PBEsol on HSE06 geometries gives O-site Se (Se$_{O}$) in α-quartz silicon dioxide (charge +1, spin 1/2, about C1 symmetry) a net spin magnetization summed over all O sites of 0.26 electrons, a net spin magnetization summed over all Se sites of 0.73 electrons and a net spin magnetization summed over all Si sites of 0.01 electrons.